bixbyite In2O3 in Ia-3, vacancy of In next to interstitial H, charge -1, spin 1/2, on the In site with 6 O at a mean 2.19 Å, about C1 symmetry, nucleus: In with 6 O at 2.13 to 2.25 Å, 2.25 Å from the atom with the most spin / DD-PBE0 on HSE06 geometries (remark: this charge is never the stable one; the isotropic part lacks core polarization) / A_iso(¹¹⁵In) -65.8 MHz / ¹¹⁵In dipolar hyperfine coupling T (A∥ = A_iso + 2T) -2.39 MHz